Calculated properties

crystal & space group & system & functional & remark & result \\
\hline
orthorhombic chromium monoboride & - & +4.5% [001]/[100] shear strain & r2SCAN & - & density of states within about 0.2 eV of the Fermi level 0.604 states/eV per atom; mean Fermi velocity 3.613 10⁵ m/s; energy relative to the unstrained cell 15.50 meV/atom; shear stress 13.44 GPa \\
Ta$_{8}$V & I4/mmm & - & optB88-vdW & - & density of states within about 0.2 eV of the Fermi level 1.361 states/eV per atom \\
bismuth-IV & Cmce & +4.5% axial strain in the [001] direction & PBEsol & doubtful & density of states within about 0.2 eV of the Fermi level 0.604 states/eV per atom; energy relative to the unstrained cell 9.781 meV/atom \\
ordered Ba$_{0.5}$Ca$_{0.5}$Ta$_{0.5}$Nb$_{0.5}$O$_{3}$ & F-43m & - & LDA & - & density of states within about 0.2 eV of the Fermi level 0.243 states/eV per atom \\
V$_{3}$GaC & Cmcm & at p = 6 GPa & TM & - & density of states within about 0.2 eV of the Fermi level 0.580 states/eV per atom \\
Pt$_{5}$CuAl$_{4}$ & P4/mmm & - & r2SCAN-L & - & density of states within about 0.2 eV of the Fermi level 0.260 states/eV per atom \\
epsilon1-copper germanide & - & - & r2SCAN & - & density of states within about 0.2 eV of the Fermi level 0.263 states/eV per atom \\
SrCu2GeSb2 & P-3m1 & - & TM & - & density of states within about 0.2 eV of the Fermi level 0.128 states/eV per atom \\
Ti$_{4}$WMn$_{5}$ & P4/mmm & - & WC & - & density of states within about 0.2 eV of the Fermi level 0.881 states/eV per atom; spin polarisation near the Fermi level -28.14 %; largest spin moment on one atom 0.839 μB \\
Ta4W & I4/m & - & r2SCAN & - & density of states within about 0.2 eV of the Fermi level 0.998 states/eV per atom \\
Co$_{3}$Ni & R-3m & - & LDA+SOC & - & density of states within about 0.2 eV of the Fermi level 1.181 states/eV per atom; largest spin moment on one atom 1.524 μB; largest orbital moment on one atom, in size 0.064 μB \\
Hf$_{2}$Ge & I4/mcm & +3% axial strain along [110] at fixed cross-section & r2SCAN & - & density of states within about 0.2 eV of the Fermi level 0.381 states/eV per atom; uniaxial stress, positive in tension 7.023 GPa \\
Au$_{4}$Ag$_{4}$Ge & I4/mmm & - & HSE12s & - & density of states within about 0.2 eV of the Fermi level 0.243 states/eV per atom \\
PdCu$_{4}$Ga & F-43m & - & PBEsol & - & density of states within about 0.2 eV of the Fermi level 0.345 states/eV per atom \\
SnGePb4 & Cm & at 2 GPa & r2SCAN+D3(BJ) & - & density of states within about 0.2 eV of the Fermi level 0.177 states/eV per atom \\
PbGeSi$_{3}$ & C2/m & in the SnGeSi$_{3}$ lattice & SOGGA11 & - & density of states within about 0.2 eV of the Fermi level 0.110 states/eV per atom \\
In$_{3}$Ag$_{2}$Co$_{2}$Sb$_{3}$ & P3m1 & - & PBEsol & - & density of states within about 0.2 eV of the Fermi level 0.539 states/eV per atom; shear modulus (Hill average) 25.63 GPa; Young's modulus (Hill average) 69.62 GPa; elastic constant C11 117.1 GPa; elastic constant C12 78.07 GPa; elastic constant C13 63.73 GPa \\
MoN & Pnma & -2.4% uniaxial strain along [001] & AM05 & - & density of states within about 0.2 eV of the Fermi level 0.402 states/eV per atom \\
Ti$_{2}$Mn$_{2}$Co$_{2}$AlGe & P-4m2 & in the Ti$_{2}$Mn$_{2}$Ir$_{2}$AlGe lattice & PBEsol & - & density of states within about 0.2 eV of the Fermi level 1.024 states/eV per atom; spin polarisation near the Fermi level -68.60 %; largest spin moment on one atom 0.436 μB \\
FePt$_{2}$Ga & I4/mmm & +2% axial strain along [001] at fixed cross-section & OFR2 & - & density of states within about 0.2 eV of the Fermi level 0.406 states/eV per atom; mean Fermi velocity 5.465 10⁵ m/s; spin polarisation near the Fermi level -37.72 %; largest spin moment on one atom 3.015 μB \\
Ti$_{3}$Mo$_{4}$ & I4/mmm & - & LDA & - & density of states within about 0.2 eV of the Fermi level 1.082 states/eV per atom \\
La3RuIn & Fmmm & - & r2SCAN & - & density of states within about 0.2 eV of the Fermi level 0.721 states/eV per atom \\
ordered LaPd$_{2}$Ga$_{0.5}$Al$_{1.5}$ & P-4m2 & -1.2% axial strain in the [001] direction & vdW-DF & - & density of states within about 0.2 eV of the Fermi level 0.646 states/eV per atom \\
VRu$_{3}$ & Pm-3m & - & PBEsol+SOC & - & density of states within about 0.2 eV of the Fermi level 1.159 states/eV per atom; mean Fermi velocity 4.409 10⁵ m/s; shear modulus (Hill average) 154.0 GPa; Young's modulus (Hill average) 395.7 GPa; elastic constant C11 445.9 GPa; elastic constant C12 235.9 GPa \\